Simulation summary

When Cs4Pb2Cl4IBr3 (Amm2, #38) is calculated with HSE06, the E_f is -1.66 eV atom⁻¹. We ran HSE06+D3(BJ) on potassium replacing strontium in SrBi2O4 (C2/m, #12) (substitution level 1/4) and found that its calculated largest eigenvalue gap in the neighborhood of the Fermi level is 2.103 eV, its calculated highest occupied to lowest unoccupied eigenvalue gap is 1.341 eV, its cell spin magnetic moment is 1 Bohr magnetons and its largest local magnetic moment (spin contribution) is 0.352 Bohr magnetons. When SnGeC5Si (I-4) is calculated with r2SCAN, the electron effective mass m* is 2.13 m_e. We ran r2SCAN on the (0001) surface of V4Mo3 (R-3m, #166) (d_slab = 6.2 Å) and found that its N(E) within ~0.2 eV of E_F is 1.452 states/eV per atom. When the (10-10) surface of MnIr3Al2 (P-3m1) (3.7 Å film) is calculated with HSE06, the calculated bandgap energy is 0.00 eV. When the (110) surface of Ni3Sn2Sb (Cmcm, #63) (d_slab = 11.8 Å) is calculated with HSEsol, the N(E) within ~0.2 eV of E_F is 0.399 states/eV per atom. We ran PBEsol on Cd substituting for Cr in CrRh3 (Pm-3m) (1 in 8) and found that its N(E) within ~0.4 eV of E_F is 0.996 states/eV per atom, its degree of spin polarisation around E_F is 24.41 %, its cell spin magnetic moment is 6.089 Bohr magnetons and its largest local magnetic moment (spin contribution) is 1.762 Bohr magnetons. When magnesium replacing indium (site 2 of 2) in In4AlSb5 (F222, #22) (substitution level 1/12) is calculated with HSE06, the calculated largest eigenvalue gap in the neighborhood of the Fermi level is 0.696 eV and the calculated highest occupied to lowest unoccupied eigenvalue gap is 0.000 eV.